monoclinic ZrO$_2$, $\mathrm{La_{Zr}}$–$\mathrm{C_{O}}$ complex, charge 0, spin 1/2, on the O site with 4 Zr at a mean 2.21 Å, about C1 symmetry, nucleus: Zr with 6 O at 2.03 to 2.22 Å and 1 C at 2.54 Å, 2.54 Å from the atom with the most spin by r2SCAN on HSE06 geometries → ⁹¹Zr nuclear quadrupole coupling constant (NQCC) -33.0 MHz, N↑ − N↓ in the atom's Voronoi cell 0.059 electrons